pseudomorphic Fe on Rh(110) by rev-vdW-DF2 (remark: the same calculation in r2SCAN+rVV10 missed its lab check on wetting) -> energy per atom to add monolayer 1 from the unstrained bulk metal (negative if it wets) -0.20 eV, energy per atom to add monolayer 2 from the unstrained bulk metal 0.34 eV, energy per atom to add monolayer 3 from the unstrained bulk metal 0.00 eV, change in surface energy from the first monolayer, against the bulk metal -0.32 J/m², binding energy per atom of the first monolayer against free atoms (positive if bound) 5.24 eV, energy per atom to bury the first monolayer under the substrate's top layer 0.11 eV
pseudomorphic molybdenum on the bare (100) face of cubic-phase TaN by DFT (PBEsol) (remark: the same calculation in r2SCAN+rVV10 missed its lab check on wetting; depends on the slab's thickness, as the crystal is unstable; a soft, vacancy-free slab, unlike the real crystal; the slab's layers can slide, which moves energies by 0.2 eV) -> energy per atom to add monolayer 1 from the unstrained bulk metal (negative if it wets) 1.28 eV, change in surface energy from the first monolayer, against the bulk metal 2.13 J/m², binding energy per atom of the first monolayer against free atoms (positive if bound) 5.84 eV
Au grown pseudomorphically on the clean TiN(100) surface by r2SCAN+rVV10 (remark: this method missed its lab check on wetting) -> energy per atom to add monolayer 1 from the unstrained bulk metal (negative if it wets) 0.45 eV, energy per atom to add monolayer 2 from the unstrained bulk metal 0.28 eV, energy per atom to add monolayer 3 from the unstrained bulk metal -0.01 eV, change in surface energy from the first monolayer, against the bulk metal 0.81 J/m², binding energy per atom of the first monolayer against free atoms (positive if bound) 3.37 eV
pseudomorphic Re/Pd(100) by r2SCAN+rVV10 (remark: this method missed its lab check on wetting; the slab's magnetism may be an artefact) -> energy per atom to add monolayer 1 from the unstrained bulk metal (negative if it wets) 1.37 eV, energy per atom to add monolayer 2 from the unstrained bulk metal -0.25 eV, energy per atom to add monolayer 3 from the unstrained bulk metal 0.04 eV, change in surface energy from the first monolayer, against the bulk metal 2.89 J/m², binding energy per atom of the first monolayer against free atoms (positive if bound) 6.59 eV
coherently strained Pb film on a WS2 monolayer by DFT (PBEsol) (remark: the same calculation in r2SCAN+rVV10 missed its lab check on wetting) -> energy per atom to add monolayer 1 from the unstrained bulk metal (negative if it wets) 0.57 eV, energy per atom to add monolayer 2 from the unstrained bulk metal 0.14 eV, energy per atom to add monolayer 3 from the unstrained bulk metal 0.19 eV, change in surface energy from the first monolayer, against the bulk metal 1.07 J/m²
coherently strained Zn film on clean Ti-terminated TiN(111) by DFT (PBEsol) (remark: the same calculation in r2SCAN+rVV10 missed its lab check on wetting; the slab's magnetism may be an artefact) -> energy per atom to add monolayer 1 from the unstrained bulk metal (negative if it wets) -0.70 eV, energy per atom to add monolayer 2 from the unstrained bulk metal 0.02 eV, energy per atom to add monolayer 3 from the unstrained bulk metal 0.03 eV, change in surface energy from the first monolayer, against the bulk metal -1.46 J/m², binding energy per atom of the first monolayer against free atoms (positive if bound) 2.29 eV
pseudomorphic Rh on V(100) by rev-vdW-DF2 (remark: the same calculation in r2SCAN+rVV10 missed its lab check on wetting) -> energy per atom to add monolayer 1 from the unstrained bulk metal (negative if it wets) -1.18 eV, energy per atom to add monolayer 2 from the unstrained bulk metal 0.84 eV, energy per atom to add monolayer 3 from the unstrained bulk metal 0.09 eV, change in surface energy from the first monolayer, against the bulk metal -2.13 J/m², binding energy per atom of the first monolayer against free atoms (positive if bound) 7.29 eV, energy per atom to bury the first monolayer under the substrate's top layer 0.57 eV
pseudomorphic Al/Pt(100) by rev-vdW-DF2 (remark: the same calculation in r2SCAN+rVV10 missed its lab check on wetting) -> energy per atom to add monolayer 1 from the unstrained bulk metal (negative if it wets) -1.40 eV, energy per atom to add monolayer 2 from the unstrained bulk metal -0.29 eV, energy per atom to add monolayer 3 from the unstrained bulk metal -0.01 eV, change in surface energy from the first monolayer, against the bulk metal -2.87 J/m², binding energy per atom of the first monolayer against free atoms (positive if bound) 4.75 eV, energy per atom to bury the first monolayer under the substrate's top layer -1.36 eV
pseudomorphic Al/Rh(110) by RPBE (remark: the same calculation in r2SCAN+rVV10 missed its lab check on wetting) -> energy per atom to add monolayer 1 from the unstrained bulk metal (negative if it wets) -1.88 eV, energy per atom to add monolayer 2 from the unstrained bulk metal -0.11 eV, energy per atom to add monolayer 3 from the unstrained bulk metal -0.20 eV, change in surface energy from the first monolayer, against the bulk metal -2.87 J/m², binding energy per atom of the first monolayer against free atoms (positive if bound) 5.04 eV, energy per atom to bury the first monolayer under the substrate's top layer 0.02 eV
pseudomorphic Pt/Au(111) by r2SCAN+rVV10 (remark: this method missed its lab check on wetting) -> energy per atom to add monolayer 1 from the unstrained bulk metal (negative if it wets) 0.46 eV, energy per atom to add monolayer 2 from the unstrained bulk metal 0.24 eV, energy per atom to add monolayer 3 from the unstrained bulk metal 0.00 eV, change in surface energy from the first monolayer, against the bulk metal 1.02 J/m², binding energy per atom of the first monolayer against free atoms (positive if bound) 5.65 eV, energy per atom to bury the first monolayer under the substrate's top layer -0.31 eV
pseudomorphic Fe/Zn(0001) by rev-vdW-DF2 (remark: the same calculation in r2SCAN+rVV10 missed its lab check on wetting) -> energy per atom to add monolayer 1 from the unstrained bulk metal (negative if it wets) 1.01 eV, energy per atom to add monolayer 2 from the unstrained bulk metal 0.02 eV, energy per atom to add monolayer 3 from the unstrained bulk metal 0.15 eV, change in surface energy from the first monolayer, against the bulk metal 2.71 J/m², binding energy per atom of the first monolayer against free atoms (positive if bound) 4.02 eV, energy per atom to bury the first monolayer under the substrate's top layer -0.68 eV
pseudomorphic W/Al(111) by r2SCAN+rVV10 (remark: this method missed its lab check on wetting) -> energy per atom to add monolayer 1 from the unstrained bulk metal (negative if it wets) 1.29 eV, energy per atom to add monolayer 2 from the unstrained bulk metal 0.24 eV, energy per atom to add monolayer 3 from the unstrained bulk metal 0.45 eV, change in surface energy from the first monolayer, against the bulk metal 3.01 J/m², binding energy per atom of the first monolayer against free atoms (positive if bound) 7.06 eV, energy per atom to bury the first monolayer under the substrate's top layer -1.11 eV
Ti grown pseudomorphically on the clean TaC(100) surface by rev-vdW-DF2 (remark: the same calculation in r2SCAN+rVV10 missed its lab check on wetting) -> energy per atom to add monolayer 1 from the unstrained bulk metal (negative if it wets) -0.03 eV, energy per atom to add monolayer 2 from the unstrained bulk metal -0.23 eV, energy per atom to add monolayer 3 from the unstrained bulk metal 0.12 eV, change in surface energy from the first monolayer, against the bulk metal -0.04 J/m², binding energy per atom of the first monolayer against free atoms (positive if bound) 5.41 eV
pseudomorphic Re/Ir(110) by RPBE (remark: the same calculation in r2SCAN+rVV10 missed its lab check on wetting) -> energy per atom to add monolayer 1 from the unstrained bulk metal (negative if it wets) 0.12 eV, energy per atom to add monolayer 2 from the unstrained bulk metal 0.15 eV, energy per atom to add monolayer 3 from the unstrained bulk metal -0.15 eV, change in surface energy from the first monolayer, against the bulk metal 0.18 J/m², binding energy per atom of the first monolayer against free atoms (positive if bound) 6.93 eV, energy per atom to bury the first monolayer under the substrate's top layer -0.60 eV
Pt grown pseudomorphically on the clean ZrN(100) surface by RPBE (remark: the same calculation in r2SCAN+rVV10 missed its lab check on wetting; includes a change of the substrate itself) -> energy per atom to add monolayer 1 from the unstrained bulk metal (negative if it wets) 0.53 eV, energy per atom to add monolayer 2 from the unstrained bulk metal 0.25 eV, change in surface energy from the first monolayer, against the bulk metal 0.81 J/m², binding energy per atom of the first monolayer against free atoms (positive if bound) 4.30 eV
coherently strained Ag film on clean W-terminated WC(0001) by DFT (PBEsol) (remark: the same calculation in r2SCAN+rVV10 missed its lab check on wetting) -> energy per atom to add monolayer 1 from the unstrained bulk metal (negative if it wets) -0.42 eV, energy per atom to add monolayer 2 from the unstrained bulk metal -0.09 eV, energy per atom to add monolayer 3 from the unstrained bulk metal -0.07 eV, change in surface energy from the first monolayer, against the bulk metal -0.93 J/m², binding energy per atom of the first monolayer against free atoms (positive if bound) 3.51 eV